Calculated properties

Q: What does DD-PBE0 on HSE06 geometries give for the Zn-vacancy pair (ZnAl–VN) in w-AlN (charge -1, spin 1/2, about Cs symmetry, nucleus: N with 4 Al at 1.88 to 1.90 Å, 3.72 Å from the atom with the most spin, mean of 2 alike)?
A: The ¹⁴N Fermi contact hyperfine constant is 12.5 MHz, the dipolar hyperfine coupling T of ¹⁴N (A∥ = A_iso + 2T) is 1.33 MHz, the ¹⁴N nuclear quadrupole coupling constant is -0.20 MHz and the spin density integrated over the atom's Voronoi cell is 0.030 electrons.